Calculated properties

amorphous InGaZnO4 (cooled at 3 K/ps), O atom (bonded to 2 In and 1 Ga; 2.64 Å from the defect) at interstitial H (charge +1; as a hydroxyl; nearest metals Ga at 2.3 Å, Ga at 2.6 Å, In at 2.8 Å, In at 3.1 Å and In at 3.1 Å) / HSE06 on r2SCAN geometries (remark: such values missed their lab check; a learned potential made the glass) / quadrupole coupling C_Q of ¹⁷O 5.94 MHz